First-principles data

K₂AgVS₄(010) surface (Fddd, #70), t_film = 6.4 Å; HSE06; EA: 3.00 eV
Mg₂Cd₂S₃Te(112̄0) surface (P3m1, #156), t_film = 8.4 Å; r2SCAN+D3(BJ); EA: 3.50 eV
KInSe(001) surface (Cmcm, #63), t_film = 13.0 Å; PBEsol; EA: 2.90 eV
CdGeN₂, slab model of the (010) surface, thickness ≈ 14 Å, indices referred to the ordered cell, Mg substituted for the outermost Cd; HISS; EA: 3.69 eV